Simulation summary

Meep, on r2SCAN with the gap of HSE06 predicts that Ca₃Zr₂O₇ (I4/mmm) (gap: HSE06, wavelength: 190, period: 100, width: 30, height: 150) has a wire grid polarizer contrast ratio at 190 nm of 18.7 dB and a wire-grid polarizer transmittance at 190 nm of 20 %.